1. tetragonal SiS<sub>2</sub>: DD-r2SCANH calculated VBM–CBM gap 4.8 eV